Within r2SCAN+rVV10, the etch reaction CaF2(s) + 2 HI(g) → CaI2(g) + 2 HF(g) of bulk crystalline CaF2 (space group Fm-3m) is found to have an overall energy of reaction per atom etched of 4.02 eV.